Simulation summary

Formula & Functional & Remark & Result \\
\hline
largely disordered Au3Lu on amorphous Al2O3 with 4.5 O/nm² between them & r2SCAN & a learned potential made the glass; this method failed its lab check & effective work function 4.506 eV \\
neodymium disulfide (100)/magnesium germanium arsenide (001) stack & r2SCAN+rVV10 with HSE06 band edges & 4f levels left out & valence offset (film less substrate) -1.11 eV; conduction offset (film less substrate) -1.61 eV \\